r2SCAN predicts that substitutional titanium on the vanadium site in L12 Co3V (1 in every 8 substituted) has a unit cell dimension a of 3.484 Å and a relative change in mean atomic volume of 0.672 %.
HSE06 gives AlIn6PAs6 (Imm2) a calculated largest E_g near the Fermi energy of 0.692 eV and a calculated gap between the highest occupied and lowest unoccupied levels of 0.692 eV.
PET-MAD-S 1.6+D3(BJ) (machine-learned potential) predicts that Ga3In5Te4Se4 (Cm) has a frequency of the lowest Γ-point optical mode (negative values denote imaginary frequencies) of 23.08 cm^-1.
PBEsol gives substitutional selenium on the boron site in Nb3B2 (P4/mbm) (1 in every 12 substituted) an energy of substitution of 1.41 eV.
PBEsol predicts that CdCu2GeSe3S (Cm) has a Cu2CdGeSe4–Cu2CdGeS4 mixing energy (I-42m endmembers as reference) of 2.403 meV per atom.
optPBE-vdW predicts that Li substituting for Nb in fergusonite YNbO4 (C2/c) (1 in 8) has a total spin magnetic moment of the cell of 4 μ_B and a max. atomic spin moment m_s of 0.641 μ_B.
PBEsol gives TiCo2Al5 (I4/mmm) a volume of 13.5 A^3/atom.
r2SCAN gives the (100) face of Al2Ag2La (I4/mmm) (9.0-Å-thick slab) an avg. NN distance r_NN of 2.716 Å, an extent of the slab's atomic coordinates along the surface normal of 6.852 Å and a shortest interatomic contact of 2.528 Å.
BEEF-vdW predicts that substitutional barium on the lutetium site in lutetium trihydride (P-3c1) (1 in every 6 substituted) has a calculated largest E_g near the Fermi energy of 0.931 eV and a calculated gap between the highest occupied and lowest unoccupied levels of 0.000 eV.
HSE06 gives zinc-blende cadmium selenide a calculated largest E_g near the Fermi energy of 1.475 eV and a calculated gap between the highest occupied and lowest unoccupied levels of 1.475 eV. In the lab, it shows a band gap of 1.7 eV (zincblende, 300 K).
r2SCAN predicts that a neutral arsenic monovacancy in SnCu5As (P4/mmm) (supercell of 28 atoms) has an average outward displacement of the defect's nearest neighbors of -0.184 Å and a maximum change in position of a host atom of 0.185 Å.
r²SCAN+D3(BJ)-ATM predicts that substitutional nitrogen on the carbon site in CuCsC2 (P42/mmc) (1 in every 16 substituted) has a calculated largest E_g near the Fermi energy of 1.552 eV and a calculated gap between the highest occupied and lowest unoccupied levels of 0.000 eV.
HSE06 predicts that Fe2TiZr3As3 (Amm2) has a volume of 16.7 A^3/atom.
BEEF-vdW predicts that ZnNi6Mo (P4/mmm) has a density of electronic states g(E) within roughly 0.4 eV on either side of the Fermi level of 0.779 states/eV per atom.
PBEsol predicts that substitutional lanthanum on the scandium site in AlPd5Sc2 (Pbam) (1 in every 8 substituted) has a density of electronic states g(E) within roughly 0.4 eV on either side of the Fermi level of 0.506 states/eV per atom.
HISS gives substitutional silicon on the tin site in stannite-type SnHgCu2Se4 (1 in every 5 substituted) a calculated largest E_g near the Fermi energy of 0.779 eV and a calculated gap between the highest occupied and lowest unoccupied levels of 0.779 eV. When undoped SnHgCu2Se4 (stannite, I-42m) is measured, the band gap is 0.17 eV (300 K, direct).
HSE06 predicts that a neutral bismuth monovacancy in BiMg8 (I4/mmm) (supercell of 72 atoms) has a density of electronic states g(E) within roughly 0.4 eV on either side of the Fermi level of 0.360 states/eV per atom.
MS-B86bl gives a neutral strontium interstitial in Rh2SrO6 (P-31m) (27-atom supercell, elemental reference states) (remark: doubtful: it includes the strain energy of another functional's geometry) a defect formation enthalpy ΔH_f of -3.59 eV.
r2SCAN predicts that a neutral indium-on-niobium antisite defect (site 3 of 4) in InNb15 (Pm-3m) (supercell of 32 atoms, under niobium-rich conditions) has a defect formation enthalpy ΔH_f of 0.41 eV.
HSE06 predicts that Co5Se8 (F-43m) has a calculated energy band gap of 0.00 eV.
r²SCAN+SOC predicts that the (101) surface of Zr4AuGa (P4/mcc) (6.3 Å film) has a vacuum work function of 3.67 eV.
LAK gives the (100) surface of CaTiF6 (C2/m) (12.3 Å film) (remark: doubtful: it includes the strain energy of another functional's geometry) an E_surf of 0.38 J/m^2.
SevenNet-0 (machine-learned potential) predicts that AlMo2Ti2C3 (P3m1) has an enthalpy of formation of -0.56 eV/atom.
optPBE-vdW predicts that Sn substituting for Zn in Y2ZnAl (Amm2) (1 in 6) has a density of electronic states g(E) within roughly 0.4 eV on either side of the Fermi level of 1.008 states/eV per atom.
LDA gives the (110) face of ordered NbW0.5Mo0.5 (Fm-3m) (6.8-Å-thick slab) a density of electronic states g(E) within roughly 0.2 eV on either side of the Fermi level of 1.125 states/eV per atom.
r2SCAN gives InAlScTe4 (Imma) an average distance from Al to its 4 nearest neighbors of 2.661 Å.
PBEsol gives Au2BaGeS2Se2 (P21212) an enthalpy of formation of -0.71 eV/atom.
r²SCAN+D3(BJ) predicts that substitutional antimony on the tellurium site (site 4 of 4) in Zr3HfSe4Te4 (Cm) (12.5% Sb-doped) has a unit cell dimension a of 26.86 Å, a lattice parameter b of 3.855 Å, a unit cell dimension c of 6.683 Å, a doped-site bond distance d_avg, averaged over the 3 nearest neighbours of 2.908 Å and a relative change in mean atomic volume of -1.304 %.
HLE17 gives substitutional silicon on the bismuth site in InBi2S4Cl (C2/m) (1 in every 6 substituted) a total spin magnetic moment of the cell of 0.998 μ_B and a max. atomic spin moment m_s of 0.333 μ_B.
DSH gives substitutional niobium on the indium site in delafossite copper indium oxide (25% Nb-doped) (remark: doubtful: the moment doesn't fit the electron count, so bands are partly filled on this k-mesh) a total spin magnetic moment of the cell of 1.778 μ_B and a max. atomic spin moment m_s of 1.141 μ_B.
AM05 predicts that K substituting for Sr in SrRh2B2N (I4/mmm) (1 in 5) (remark: doubtful: it includes the strain energy of another functional's geometry) has an energy of substitution of 2.75 eV.
HSE06 gives the (100) surface of Mg4CuIn (C2/c) (7.6 Å film) (remark: doubtful: it includes the strain energy of another functional's geometry) an E_surf of 0.87 J/m^2.